Computed values

compound & symmetry & case & theory & result \\
\hline
monoclinic Pb8Se5Te3 & No. 12 & - & r2SCAN & a 7.731 Å; b-axis length 4.462 Å; c-axis lattice parameter 29.24 Å \\
TaNb3Mo4 & Pmmm & neutral Mo vacancy (next to 4 Nb and 4 Ta), 32-atom cell & HSE06 & mean density of states in a window of roughly ±0.4 eV centred on EF 0.658 states/eV per atom \\
CrSeBr & P3m1 & sheet, 2 layers & rVV10 & total magnetic moment per atom 1.0 Bohr magnetons per atom \\
B1 ScSe & - & B(Se) center, 1 in 16 & r2SCAN & a 5.443 Å; average distance from the dopant site to its 6 nearest neighbors 2.394 Å; change in average atomic volume -1.009 % \\
L12 TaIr3 & Pm-3m & (311) surface, 7.0 Å film & r2SCAN & average nearest-neighbour interatomic distance 2.627 Å; vertical distance between the film's topmost and bottommost nuclei 5.612 Å; smallest interatomic separation 2.597 Å \\
Hf3Cu4Si4 & C2/m & Ga substituting for Si (3-fold site), 1 in 12 & PET-OMAD-S (machine-learned potential) & substitution energy 0.5 eV \\
monoclinic NbZrO4 & No. 12 & - & r2SCAN & a 13.45 Å; b-axis length 3.884 Å; c-axis lattice parameter 6.869 Å \\
monoclinic Ge2SbS3 & No. 11 & - & vdW-DF3-opt1 & calculated Eg 0.0 eV \\